First-principles data

| Crystal | Space group | Case | Theory | Remark | Result |
|---|---|---|---|---|---|
| hexagonal Ca2La3V3O13 | P6_3/m | (10-12)-oriented surface | DFT-r2SCAN | - | work function Φ 3.28 eV |
| chalcopyrite magnesium germanium diphosphide | - | - | DFT-HSE06 | - | magnetization M 0.00 μ_B/atom |
| KBa2RuNb2O9 | P2/m | - | DFT-r2SCAN | - | cell volume per atom 13.2 Å^3/atom |
| orthorhombic NbW3O8 | Imm2 | - | r2SCAN+U | - | formation energy from the elements -2.19 eV/atom |
| LaNdMn2As2Te2 | P3m1 | - | DFT-HSE06 | 4f levels left out | calculated VBM–CBM gap 0.78 eV |
| trigonal Cu3FeSc3RhO9 | P3m1 | - | r2SCAN+U | - | magnetization M 0.00 μ_B/atom |
| triclinic Cu2Be2GeO5 | P-1 | - | DFT-r2SCAN | - | cell volume per atom 10.5 Å^3/atom |
| orthorhombic ZnInGeN3 | Pna2_1 | - | DFT-r2SCAN | - | formation energy from the elements -0.23 eV/atom |